Simulation summary

- AuScSe3Sr (space group P21/m): r2SCAN meta-GGA number of electrons in occupied 5d states per Au atom 9.7, occupied Au 5d band centre relative to the VBM -4.35 eV, number of electrons in occupied 3d states per Sc atom 1.6, number of electrons in occupied 4p states per Se atom 4.9, occupied Se 4p band centre relative to the VBM -3.08 eV
- Ge2PtRhSr (space group P4/nmm): r2SCAN meta-GGA number of electrons in occupied 4p states per Ge atom 2.9, DOS-weighted average of E − E_F over occupied Ge 4p states -3.57 eV
- AlB2Y2 (space group Cmmm): r2SCAN meta-GGA number of electrons in occupied 4d states per Y atom 2.1, DOS-weighted average of E − E_F over occupied Y 4d states -2.29 eV, number of electrons in occupied 3p states per Al atom 2.1, DOS-weighted average of E − E_F over occupied Al 3p states -2.04 eV, number of electrons in occupied 2p states per B atom 2.5, DOS-weighted average of E − E_F over occupied B 2p states -3.01 eV
- K2MgPuS4 (space group P2/m): r2SCAN meta-GGA number of electrons in occupied 3p states per K atom 6.0, occupied K 3p band centre relative to the VBM -13.35 eV, number of electrons in occupied 6d states per Pu atom 2.4, number of electrons in occupied 5f states per Pu atom 5.0, occupied Pu 5f band centre relative to the VBM -1.28 eV, number of electrons in occupied 3p states per S atom 4.9
- Ba9Ge3N2 (space group P-3m1): r2SCAN meta-GGA number of electrons in occupied 2p states per N atom 4.7, DOS-weighted average of E − E_F over occupied N 2p states -2.43 eV
- BaNiAs (space group P213): r2SCAN meta-GGA number of electrons in occupied 5p states per Ba atom 6.0, DOS-weighted average of E − E_F over occupied Ba 5p states -13.89 eV, number of electrons in occupied 3d states per Ni atom 9.0, DOS-weighted average of E − E_F over occupied Ni 3d states -1.74 eV, number of electrons in occupied 4s states per As atom 1.7, DOS-weighted average of E − E_F over occupied As 4s states -11.02 eV
- La3NSn (space group Pm-3m): r2SCAN+rVV10 number of electrons in occupied 5p states per Sn atom 2.9, DOS-weighted average of E − E_F over occupied Sn 5p states -2.03 eV, number of electrons in occupied 2p states per N atom 3.9, DOS-weighted average of E − E_F over occupied N 2p states -3.22 eV
- LaIr2Al10 (space group Cmcm): r2SCAN meta-GGA number of electrons in occupied 3p states per Al atom 2.1, DOS-weighted average of E − E_F over occupied Al 3p states -4.51 eV
- HoO2ScSe (space group P21/m): r2SCAN meta-GGA number of electrons in occupied 4p states per Se atom 4.9, occupied Se 4p band centre relative to the VBM -1.58 eV
- Ir5Si2Y (space group Immm): r2SCAN meta-GGA number of electrons in occupied 4d states per Y atom 2.0, DOS-weighted average of E − E_F over occupied Y 4d states -2.87 eV, number of electrons in occupied 5d states per Ir atom 8.0, DOS-weighted average of E − E_F over occupied Ir 5d states -3.19 eV, number of electrons in occupied 3p states per Si atom 2.7, DOS-weighted average of E − E_F over occupied Si 3p states -4.88 eV
- AlGaMn2Ni4 (space group P4/mmm): r2SCAN meta-GGA number of electrons in occupied 4p states per Ga atom 2.8, DOS-weighted average of E − E_F over occupied Ga 4p states -4.07 eV, number of electrons in occupied 3p states per Al atom 2.8, DOS-weighted average of E − E_F over occupied Al 3p states -4.02 eV
- Mg4Sc5 (space group I4/mmm): r2SCAN meta-GGA number of electrons in occupied 3d states per Sc atom 2.0, DOS-weighted average of E − E_F over occupied Sc 3d states -0.89 eV
- A-site-ordered perovskite Cu3Fe4HoO12 (space group Im-3): r2SCAN+U number of electrons in occupied 5d states per Ho atom 1.1, occupied Ho 5d band centre relative to the VBM -3.24 eV, number of electrons in occupied 3d states per Cu atom 9.1, occupied Cu 3d band centre relative to the VBM -3.96 eV, number of electrons in occupied 3d states per Fe atom 5.6, occupied Fe 3d band centre relative to the VBM -5.52 eV
- F6InKSi (space group P312): r2SCAN meta-GGA number of electrons in occupied 3p states per Si atom 0.6, occupied Si 3p band centre relative to the VBM -5.70 eV, number of electrons in occupied 2p states per F atom 5.7, occupied F 2p band centre relative to the VBM -3.55 eV
- Ag3Au6Ti (space group P21/m): r2SCAN meta-GGA number of electrons in occupied 3d states per Ti atom 2.9, DOS-weighted average of E − E_F over occupied Ti 3d states -2.07 eV, number of electrons in occupied 4d states per Ag atom 9.9, DOS-weighted average of E − E_F over occupied Ag 4d states -4.60 eV, number of electrons in occupied 5d states per Au atom 9.7, DOS-weighted average of E − E_F over occupied Au 5d states -4.59 eV
- Bi2Cl9Tl3 (space group P321): r2SCAN+rVV10 number of electrons in occupied 3p states per Cl atom 5.4, occupied Cl 3p band centre relative to the VBM -2.04 eV
- AgGa2SrZn (space group I-4m2): r2SCAN meta-GGA number of electrons in occupied 4d states per Ag atom 9.8, DOS-weighted average of E − E_F over occupied Ag 4d states -5.17 eV, number of electrons in occupied 3d states per Zn atom 10, DOS-weighted average of E − E_F over occupied Zn 3d states -7.35 eV, number of electrons in occupied 4s states per Ga atom 1.4, DOS-weighted average of E − E_F over occupied Ga 4s states -6.32 eV
- HfNiSi2 (space group Immm): r2SCAN meta-GGA number of electrons in occupied 5d states per Hf atom 3.4, DOS-weighted average of E − E_F over occupied Hf 5d states -3.03 eV, number of electrons in occupied 3d states per Ni atom 8.9, DOS-weighted average of E − E_F over occupied Ni 3d states -2.73 eV, number of electrons in occupied 3p states per Si atom 2.9, DOS-weighted average of E − E_F over occupied Si 3p states -4.29 eV
- AuCuRb2S2 (space group C2/m): r2SCAN+rVV10 number of electrons in occupied 4p states per Rb atom 6.0, occupied Rb 4p band centre relative to the VBM -11.43 eV, number of electrons in occupied 3d states per Cu atom 9.7, occupied Cu 3d band centre relative to the VBM -2.24 eV, number of electrons in occupied 5d states per Au atom 9.6, occupied Au 5d band centre relative to the VBM -4.23 eV
- ZnMnAsO6 (space group P-31c): r2SCAN+U number of electrons in occupied 4p states per As atom 1.1, DOS-weighted average of E − E_F over occupied As 4p states -5.66 eV, number of electrons in occupied 2p states per O atom 4.9, DOS-weighted average of E − E_F over occupied O 2p states -3.03 eV
- Li2SO4·H2O (space group P21): r2SCAN meta-GGA number of electrons in occupied 1s states per H atom 0.4, occupied H 1s band centre relative to the VBM -6.57 eV, number of electrons in occupied 3p states per S atom 1.2, occupied S 3p band centre relative to the VBM -5.82 eV, number of electrons in occupied 2p states per O atom 5.0, occupied O 2p band centre relative to the VBM -2.66 eV
- Ba2Te2S5 (space group P-1): r2SCAN+rVV10 number of electrons in occupied 5p states per Ba atom 6.0, occupied Ba 5p band centre relative to the VBM -12.64 eV, number of electrons in occupied 5s states per Te atom 1.8, occupied Te 5s band centre relative to the VBM -11.82 eV, number of electrons in occupied 5p states per Te atom 3.5, number of electrons in occupied 3p states per S atom 4.9
- Ca2Ge4PdPt (space group Amm2): r2SCAN meta-GGA number of electrons in occupied 4p states per Ge atom 3.0, DOS-weighted average of E − E_F over occupied Ge 4p states -3.30 eV
- C14H18Br4GeN2 (space group C2/m): r2SCAN+rVV10 number of electrons in occupied 4p states per Ge atom 1.5, occupied Ge 4p band centre relative to the VBM -4.03 eV, number of electrons in occupied 2p states per C atom 2.9, occupied C 2p band centre relative to the VBM -4.88 eV, number of electrons in occupied 4p states per Br atom 5.4, occupied Br 4p band centre relative to the VBM -1.50 eV
- BaRhZn2 (space group R3m): r2SCAN meta-GGA number of electrons in occupied 5p states per Ba atom 6.0, DOS-weighted average of E − E_F over occupied Ba 5p states -13.95 eV, number of electrons in occupied 4d states per Rh atom 9.0, DOS-weighted average of E − E_F over occupied Rh 4d states -1.95 eV, number of electrons in occupied 3d states per Zn atom 10, DOS-weighted average of E − E_F over occupied Zn 3d states -7.33 eV
- La5Ru3 (space group P-1): r2SCAN meta-GGA number of electrons in occupied 5d states per La atom 2.2, DOS-weighted average of E − E_F over occupied La 5d states -1.87 eV, number of electrons in occupied 4f states per La atom 0.2, DOS-weighted average of E − E_F over occupied La 4f states -1.57 eV, number of electrons in occupied 4d states per Ru atom 7.4, DOS-weighted average of E − E_F over occupied Ru 4d states -1.92 eV
- FeLa4Sn (space group Immm): r2SCAN meta-GGA number of electrons in occupied 5s states per Sn atom 1.4, DOS-weighted average of E − E_F over occupied Sn 5s states -7.13 eV, number of electrons in occupied 5p states per Sn atom 2.9, DOS-weighted average of E − E_F over occupied Sn 5p states -1.88 eV
- Sr4Sn5Ge2 (space group P2/m): r2SCAN meta-GGA number of electrons in occupied 5s states per Sn atom 1.6, DOS-weighted average of E − E_F over occupied Sn 5s states -7.14 eV, number of electrons in occupied 5p states per Sn atom 3.1, DOS-weighted average of E − E_F over occupied Sn 5p states -2.32 eV, number of electrons in occupied 4s states per Ge atom 1.5, DOS-weighted average of E − E_F over occupied Ge 4s states -8.83 eV
- AlMg5 (space group P1): r2SCAN meta-GGA number of electrons in occupied 3p states per Al atom 3.3, DOS-weighted average of E − E_F over occupied Al 3p states -2.87 eV
- Ge2Hf2Ni (space group C2/m): r2SCAN meta-GGA number of electrons in occupied 4p states per Ge atom 3.1, DOS-weighted average of E − E_F over occupied Ge 4p states -3.94 eV
- LaSn2 (space group Cmmm): r2SCAN meta-GGA number of electrons in occupied 5d states per La atom 2.3, DOS-weighted average of E − E_F over occupied La 5d states -2.01 eV, number of electrons in occupied 4f states per La atom 0.1, DOS-weighted average of E − E_F over occupied La 4f states -1.21 eV, number of electrons in occupied 5s states per Sn atom 1.4, DOS-weighted average of E − E_F over occupied Sn 5s states -6.91 eV
- Ba2RhTeO6 (space group R-3m): r2SCAN meta-GGA number of electrons in occupied 5p states per Ba atom 5.9, occupied Ba 5p band centre relative to the VBM -13.03 eV, number of electrons in occupied 4d states per Rh atom 7.4, occupied Rh 4d band centre relative to the VBM -2.84 eV, number of electrons in occupied 5s states per Te atom 1.0, occupied Te 5s band centre relative to the VBM -10.04 eV